{"formula": "gaseous BaS", "case": "name: barium monosulfide", "xc": "r2SCAN-D4//ωB97X-D3(BJ)", "remark": "not checked against measurements", "IP_vert [eV]": 6.65, "ionization energy (adiabatic) [eV]": 6.42, "vertical first electron affinity [eV]": 0.72, "adiabatic electron affinity EA_ad [eV]": 0.81, "negative-ion vertical detachment energy [eV]": 0.80}
{"formula": "gaseous BF3(NCMe)", "case": "name: (acetonitrile)trifluoroboron", "xc": "r2SCAN-D4//ωB97X-D3(BJ)", "remark": "not checked against measurements; the double hybrid and the other functionals disagree", "IP_vert [eV]": 12.17}
{"formula": "gaseous Hf(MeCp)2Me", "case": "name: methylbis(methylcyclopentadienyl)hafnium", "xc": "B2GP-PLYP-D3(BJ)//ωB97X-D3(BJ)", "remark": "not checked against measurements", "IP_vert [eV]": 5.43, "ionization energy (adiabatic) [eV]": 5.41, "adiabatic electron affinity EA_ad [eV]": 0.26, "negative-ion vertical detachment energy [eV]": 0.33}
{"formula": "gaseous Al(OMe)", "case": "name: methoxoaluminium", "xc": "r2SCAN-D4//ωB97X-D3(BJ)", "remark": "not checked against measurements", "IP_vert [eV]": 8.61, "ionization energy (adiabatic) [eV]": 8.51}